Computed values

At the r2SCAN level, rhombohedral Pb2SnI6 [#166] (remark: doubtful) shows a hole effective mass (harmonic mean over directions) of 2.991 m₀.
At the HSE06 level, trigonal SnPbMg2Se2Te2 [#156] (-2% biaxial strain in the (0001) plane) shows a lattice strain perpendicular to the (0001) planes of 1.224 %.
According to PBEsol, orthorhombic NiRu3Co2 [#38] (+3% biaxial strain in the (100) plane) has a V/N of 12.4 Å3/atom.
According to PBEsol, orthorhombic Mn2Zn5Ga [#55] has a N(E) within ~0.4 eV of E_F of 0.462 states/eV per atom, a spin polarization around the Fermi energy of -9.10 %, a modulus of rigidity (Hill average) of 62.33 GPa, an E_VRH of 157.7 GPa, a maximum local spin moment of 2.716 μB and a polycrystalline Poisson's ratio ν (Hill average) of 0.265.